Calculated properties

Crystal; Symmetry; Case; Theory; Computed min. direct gap [eV]
monoclinic ordered CuIn0.5Ga0.5O2; P2/m; uniaxial strain ∥ [100]: -3%, transverse dimensions constant; DFT (LDA); 0.869
orthorhombic ordered Li4Si0.5Ge0.5O4; Amm2; uniaxial strain ∥ [010]: +1.6%, transverse dimensions constant; HSE06@PBE; 6.354